DFT results

Q: What does LAK give for substitutional As on the Ge site (AsGe) in ordered Si₀.₈₇₅Ge₀.₁₂₅ (P4̄3m) (1 in 4)?
A: The substitution energy is 0.7 eV.